DFT results

Q: What does DFT-LDA give for GaIn3Sb4 (Amm2, #38) (+3.6% [010] uniaxial strain, lateral dimensions fixed)?
A: The calculated band-gap energy is 0.00 eV.

Task: estimate the DFT (PBE) result for Zr2TiO6 (P-3m1, #164) (at 6 GPa).
Answer: calculated band-gap energy 1.94 eV

Task: estimate the DFT (PBE) result for Sr2ZrPbO6 (Amm2, #38) (using the Sr2ZrTiO6 cell parameters).
Answer: calculated band-gap energy 1.48 eV

Q: What does AM05 give for MgPbSSe (R3m, #160)?
A: The calculated band-gap energy is 0.90 eV.